Calculated properties

crystal & space group & method & remark & result \\
\hline
Ba$_{2}$O$_{2}$Sc$_{3}$Sn$_{2}$ & I4/mmm, #139 & r2SCAN meta-GGA & the magnetic order is undecided & largest atomic moment 0.34 μB; magnetisation 0.06 T; size of the spin polarisation at Fermi level 76 %; lead of parallel spins over the best other order 1 meV per magnetic atom \\
InMo$_{3}$O$_{6}$ & P1, #1 & r2SCAN meta-GGA & - & largest atomic moment 0.54 μB; magnetisation 0.00 T \\
Th2C & P-3m1 & r2SCAN meta-GGA & - & largest atomic moment 0.08 μB; magnetisation 0.00 T; size of the spin polarisation at Fermi level 0.00 % \\
Ni7Ga2O10 & P-1 & r2SCAN+U & - & largest atomic moment 1.68 μB; magnetisation 0.00 T; lead of parallel spins over the best other order -73.1 meV per magnetic atom \\
Cr$_{2}$CuN$_{3}$ & R$\bar{3}$m, #166 & r2SCAN meta-GGA & - & largest atomic moment 1.94 μB; magnetisation 0.78 T; size of the spin polarisation at Fermi level 100 %; lead of parallel spins over the best other order 30 meV per magnetic atom \\
BaLa$_{12}$MoO$_{24}$Sn$_{2}$ & P$\bar{1}$, #2 & r2SCAN meta-GGA & the magnetic order is undecided & largest atomic moment 2.15 μB; magnetisation 0.07 T; lead of parallel spins over the best other order 0.0 meV per magnetic atom \\
LiO$_{4}$SiTi & P4$_{1}$22, #91 & HSE06 hybrid DFT & - & largest atomic moment 0.65 μB; magnetisation 0.00 T; lead of parallel spins over the best other order -70 meV per magnetic atom \\
O$_{48}$Sn$_{15}$TaTcZr$_{7}$ & P1, #1 & r2SCAN meta-GGA & the magnetic order is undecided & largest atomic moment 2.46 μB; magnetisation 0.05 T; lead of parallel spins over the best other order 0.0 meV per magnetic atom \\